Computed values

r2SCAN + T-matrix and Boltzmann transport predicts that Zr on C's site in 4H-SiC (P63mc) (4H polytype, quasi-cubic (k) C site, charge +1, 1 unpaired electron, Zr relaxed off the site, no free-carrier scattering, 1e20 defects/cm³, averaged over directions) (remark: this method missed its lab check on dopants that give free carriers; the defect's scattering is probably a little low; leaves out scattering by the defect's spin or reorientation) has a lattice thermal conductivity at 200 K of 218 W/(m K), a lattice thermal conductivity at 400 K of 100 W/(m K) and a lattice thermal conductivity at 600 K of 70.7 W/(m K). r2SCAN + T-matrix and Boltzmann transport predicts that P_Zn in ZnInGaO4 (#160) (ordered cell, q = +3, no phonon-electron scattering, n_def = 1e20 cm⁻³, isotropic average) (remark: this method missed its lab check on dopants that give free carriers; the defect's scattering is probably a little low; the real, disordered material conducts heat much less well) has a lattice thermal conductivity at 200 K of 25.1 W/(m K), a lattice thermal conductivity at 400 K of 12.6 W/(m K) and a lattice thermal conductivity at 600 K of 8.64 W/(m K). HSE06 (partly with r2SCAN force constants) + T-matrix and Boltzmann transport predicts that N_i in diamond cubic Si (charge-neutral paramagnetic centers with 1 unpaired electron, N_def = 1×10^20 cm^-3) (remark: the same calculation in r2SCAN missed its lab check; leaves out scattering by the defect's spin or reorientation; from a small supercell, whose images affect the defect strongly) has a lattice thermal conductivity at 200 K of 168 W/(m K), a lattice thermal conductivity at 400 K of 79.0 W/(m K) and a lattice thermal conductivity at 600 K of 53.4 W/(m K).